{"formula": "Al_Cd-doped wurtzite CdS (P63mc, 1.39% of Cd sites, 2.8×10²⁰ cm⁻³)", "case": "charge-neutral periodic doping, cell fixed to the undoped r2SCAN+rVV10 lattice, dopant site symmetry 3m", "xc": "r²SCAN", "remark": "not checked against measurements", "interatomic distance from Al averaged over its first nearest neighbors (1NN) [angstrom]": 2.285, "shortest Al nearest-neighbor distance [angstrom]": 2.285, "longest first-neighbour distance around the aluminum atom [angstrom]": 2.287, "Al displacement from the substitutional site [angstrom]": 0.01, "average bond length of the replaced host atom before doping [angstrom]": 2.534}